{"compound": "B on C's site with added H near the interface of SiO2 on 4H-SiC(11-20)", "system": "2.2 Å into the 4H-SiC from interface 1", "method": "HSE06", "remark": "one site in one model; a metastable level; this method missed its lab check", "(+1/0) charge transition level above the VBM of 4H-SiC [eV]": 0.27}